Computed values

formula & symmetry & case & functional & result & measured \\
\hline
Ti$_{4}$VIn$_{3}$ & I4/mmm & uniaxial [100] strain of +3%, laterally clamped & r²SCAN & mean nearest-neighbour distance 2.809 Å; smallest first-neighbour distance of titanium 2.778 Å; maximum first-shell bond length around titanium 3.290 Å & - \\
Zr$_{3}$Ti$_{2}$VNi$_{2}$ & C2 & - & PET-OMat-S (machine-learned potential) & volume per atom 16.9 Å³ per atom & - \\
Ta2O5 & Pmma & - & WC & computed bandgap 1.83 eV & Ta2O5 (phase not stated): band gap 4.2 eV (300 K) \\
Cd3SbBr3 & Pm-3m & -3.6% biaxial strain in the (111) plane & WC & average DOS within approximately ±0.2 eV of the Fermi level 0.171 states/eV per atom; strain-induced change in total energy 14.32 meV per atom; average in-plane stress (tensile positive) -2.308 GPa & - \\
Mo$_{5}$V$_{3}$ & Cmmm & - & DFT-LDA & average DOS within approximately ±0.2 eV of the Fermi level 0.537 states/eV per atom & - \\
CdHg2ZnS4 & C2 & - & Stillinger-Weber (force field) & volume per atom 23.7 Å³ per atom & - \\
Ca$_{2}$Ge$_{3}$O$_{8}$ & C2/m & - & GGA-PBEsol & ΔH$_{f}$ -2.30 eV atom⁻¹ & - \\
Sn$_{7}$Si$_{4}$C$_{3}$ & R3m & - & r²SCAN & volume per atom 22.1 Å³ per atom & - \\
AuCu2GeTe4 & I-42m & +3% biaxial strain in the (001) plane & r²SCAN & volume per atom 27.9 Å³ per atom & - \\
Ba$_{3}$Ga$_{2}$Ge$_{2}$ & Immm & +2.4% biaxial strain in (001), no Poisson relaxation & r²SCAN & computed bandgap 0.00 eV & - \\
GaAlP2 & C2/m & - & GGA-PBEsol & polycrystalline longitudinal sound velocity 6.631 km s⁻¹; polycrystalline transverse sound velocity 3.838 km s⁻¹; Debye temperature from elastic constants 463.0 K & - \\
C$_{18}$H$_{12}$N$_{2}$O$_{2}$ & C2 & at 2 gigapascals & HSE06+D3(BJ) & computed bandgap 3.55 eV & - \\